First-principles data

compound & system & functional & remark & initial-state Zn 1s binding-energy shift (relative to its element's mean in the defect-free film) [eV] \\
\hline
amorphous In-Ga-Zn-O (In:Ga:Zn = 2:1:2) & Zn atom (neighbours O at 1.88, 1.92, 2.07 and 2.17 Å; nearest metal In at 2.89 Å), quenched structure 1, no defects & r²SCAN & not checked against measurements; a learned potential made the glass & 0.04 \\